## zinc gallium oxide glass (Zn₀.₆₈Ga₀.₃₂O₁.₁₆)
r2SCAN results
remark: a learned potential made the glass
ε(0): 12.2

## silicon boron zirconium oxide glass (Si₀.₅₂B₀.₂₅Zr₀.₂₃O₁.₈₇₅)
r²SCAN+rVV10 results
remark: a learned potential made the glass
density (d): 2.893 g/cc
E-modulus: 60.9 GPa
average number of nearest neighbors per cation: 4.16
average bond length: 1.716 Å
energy of formation: -3.00 eV/atom

## amorphous Sb13Ge11Se76
r2SCAN results
remark: a learned potential made the glass
ε(0): 11.5

## Se-Ge-Si glass (23 at.% Ge and 7 at.% Si, balance Se)
r²SCAN+D3 results
remark: a learned potential made the glass
ΔEf: -0.207 eV/atom

## SiTe glass
r²SCAN+rVV10 results
remark: a learned potential made the glass
density (d): 4.091 g/cc
E-modulus: 28.8 GPa
average coordination number: 3.02
average bond length: 2.486 Å
energy of formation: 0.0681 eV/atom

## amorphous Zn46In31Si14Al9 oxide
r²SCAN+rVV10 results
remark: a learned potential made the glass
density (d): 5.252 g/cc
E-modulus: 90.2 GPa
average number of nearest neighbors per cation: 4.59
average bond length: 1.988 Å
energy of formation: -2.03 eV/atom

## amorphous As35Ge17Se48
r²SCAN+rVV10 results
remark: a learned potential made the glass
density (d): 4.413 g/cc
E-modulus: 19.6 GPa
average coordination number: 2.70
average bond length: 2.430 Å
energy of formation: -0.0714 eV/atom

## S-Ge glass (28 at.% Ge, balance S)
r2SCAN results
remark: a learned potential made the glass
ε(0): 5.77

## Hf$_{0.5}$La$_{0.39}$Zr$_{0.11}$O$_{1.47}$N$_{0.22}$ glass
r²SCAN with HSE06's shift results
remark: a learned potential made the glass
calculated E_Tauc: 3.91 eV
index of refraction at 633 nm: 2.174

## Co-P-B-Mo glass (17 at.% P, 15 at.% B and 13 at.% Mo, balance Co)
r2SCAN results
remark: a learned potential made the glass
density (d): 8.032 g/cc
average coordination number: 11.4
average bond length: 2.446 Å
energy of formation: -0.106 eV/atom

## silicon lanthanum titanium oxide glass (Si₀.₆₉La₀.₂₅Ti₀.₀₆O₁.₈₇₅)
r2SCAN results
remark: a learned potential made the glass
ΔEf: -3.129 eV/atom

## indium gallium tin zinc oxide glass (In₀.₄₉Ga₀.₁₉Sn₀.₁₈Zn₀.₁₄O₁.₅₂)
r²SCAN+rVV10 results
remark: a learned potential made the glass
density (d): 6.409 g/cc
E-modulus: 117 GPa
average number of nearest neighbors per cation: 5.30
average bond length: 2.078 Å
energy of formation: -1.79 eV/atom

## C-Si-O-H glass (31 at.% Si, 10 at.% O and 6 at.% H, balance C, 2.655 g/cm3)
r²SCAN+rVV10 results
remark: a learned potential made the glass
E-modulus: 217 GPa
average bond length: 1.762 Å
energy of formation: -0.0778 eV/atom
mean normal stress (positive in compression): 2.5 GPa

## silicon zinc boron oxide glass (Si₀.₇₅Zn₀.₁₆B₀.₀₉O₁.₇₉₅)
r²SCAN+rVV10 results
remark: a learned potential made the glass
density (d): 2.536 g/cc
E-modulus: 59.6 GPa
average number of nearest neighbors per cation: 3.90
average bond length: 1.658 Å
energy of formation: -2.75 eV/atom

## Si-P-B-O glass (cation ratio Si:P:B = 84:9:7)
r²SCAN+rVV10 results
remark: a learned potential made the glass
density (d): 2.232 g/cc
E-modulus: 61.2 GPa
average number of nearest neighbors per cation: 3.93
average bond length: 1.601 Å
energy of formation: -2.87 eV/atom

## amorphous Zn67Ga33 oxide
r2SCAN results
remark: a learned potential made the glass
ε(0): 12.3

## lanthanum zirconium aluminum oxide glass (La₀.₆₅Zr₀.₁₈Al₀.₁₇O₁.₅₉)
r²SCAN+rVV10 results
remark: a learned potential made the glass
density (d): 5.710 g/cc
E-modulus: 88.4 GPa
average number of nearest neighbors per cation: 6.17
average bond length: 2.334 Å
energy of formation: -3.64 eV/atom

## Hf-Ti-O glass (cation ratio Hf:Ti = 61:39)
r²SCAN+rVV10 results
remark: a learned potential made the glass
density (d): 7.487 g/cc
E-modulus: 146 GPa
average number of nearest neighbors per cation: 6.13
average bond length: 2.046 Å
energy of formation: -3.57 eV/atom

## Te-Si-Ge-Se glass (30 at.% Si, 18 at.% Ge and 16 at.% Se, balance Te)
r²SCAN with HSE06's shift results
remark: a learned potential made the glass; this method failed a lab check: Tauc gap, between like materials
calculated E_Tauc: 1.09 eV

## Hf-Zr-Ti-O glass (cation ratio Hf:Zr:Ti = 60:28:12)
r2SCAN results
remark: a learned potential made the glass
ε(0): 20.5

## amorphous Hf92Si8 oxynitride with 12% N
r²SCAN with HSE06's shift results
remark: a learned potential made the glass
calculated E_Tauc: 4.31 eV
index of refraction at 633 nm: 2.154

## tantalum aluminum yttrium oxide glass (Ta₀.₇₁Al₀.₁₇Y₀.₁₂O₂.₂₁)
r2SCAN results
remark: a learned potential made the glass
ε(0): 14.7

## HfAlZrON glass (21.6 at.% Hf, 9.9 at.% Al, 6.5 at.% Zr, 44 at.% O and 18 at.% N)
r²SCAN with HSE06's shift results
remark: a learned potential made the glass
calculated E_Tauc: 3.70 eV
index of refraction at 633 nm: 2.250

## amorphous Zn50Sn38Ga12 oxide
r2SCAN results
remark: a learned potential made the glass
ε(0): 13.9

## hafnium lanthanum aluminum oxide glass (Hf₀.₅La₀.₃₈Al₀.₁₂O₁.₇₅)
r2SCAN results
remark: a learned potential made the glass
ε(0): 20.1

## boron silicon aluminum oxide glass (B₀.₆₆Si₀.₁₉Al₀.₁₅O₁.₅₉₅)
r²SCAN with HSE06's shift results
remark: a learned potential made the glass
calculated E_Tauc: 7.56 eV
index of refraction at 633 nm: 1.477

## hafnium tantalum zirconium oxide glass (Hf₀.₆₂Ta₀.₂₇Zr₀.₁₁O₂.₁₃₅)
r²SCAN+rVV10 results
remark: a learned potential made the glass
density (d): 8.626 g/cc
E-modulus: 131 GPa
average number of nearest neighbors per cation: 6.31
average bond length: 2.079 Å
energy of formation: -3.52 eV/atom

## hafnium tantalum yttrium oxide glass (Hf₀.₄₄Ta₀.₃₃Y₀.₂₃O₂.₀₅)
r2SCAN results
remark: a learned potential made the glass
ε(0): 20.1

## zirconium yttrium tantalum oxide glass (Zr₀.₅₉Y₀.₃₁Ta₀.₁O₁.₈₉₅)
r²SCAN+rVV10 results
remark: a learned potential made the glass
density (d): 5.768 g/cc
E-modulus: 129 GPa
average number of nearest neighbors per cation: 6.52
average bond length: 2.176 Å
energy of formation: -3.68 eV/atom

## amorphous Si63Ba27Zr10 oxynitride with 22% N
r²SCAN with HSE06's shift results
remark: a learned potential made the glass
calculated E_Tauc: 4.52 eV
index of refraction at 633 nm: 1.759

## amorphous Zr40Hf30Si30 oxide
r²SCAN+rVV10 results
remark: a learned potential made the glass
density (d): 5.700 g/cc
E-modulus: 112 GPa
average number of nearest neighbors per cation: 5.66
average bond length: 2.018 Å
energy of formation: -3.44 eV/atom

## silicon boron aluminum phosphorus oxide glass (Si₀.₆₄B₀.₂₄Al₀.₀₇P₀.₀₅O₁.₈₇)
r²SCAN with HSE06's shift results
remark: a learned potential made the glass
calculated E_Tauc: 7.78 eV
index of refraction at 633 nm: 1.471